Simulation summary

When neutral O_i in Ti6VMoC4 (space group R3m) (24-atom simulation cell, with respect to the elemental phases) is calculated with HSE06 (remark: doubtful: it includes the strain energy of another functional's geometry), the ΔE_f is -5.85 eV.

We ran PET-OMat-S (machine-learned potential) on neutral v_In in InGaP2 (space group R-3m) (32-atom simulation cell, with respect to the elemental phases) and found that its ΔE_f is 2.19 eV.

When a neutral S vacancy in Ga2SeS (space group R-3m) (32-atom cell, from the pure elements) is calculated with HSE06+D3(BJ) (remark: doubtful: it includes the strain energy of another functional's geometry), the ΔE_f is 3.94 eV.

We ran r²SCAN+rVV10 on neutral O_i in CaRuO4 (space group I41) (24-atom simulation cell, with respect to the elemental phases) (remark: doubtful: it includes the strain energy of another functional's geometry) and found that its ΔE_f is 0.65 eV.